Within r2SCAN+rVV10, RbLa(CN2)2 (R-3m) is found to have an enthalpy of formation of -0.77 eV/atom.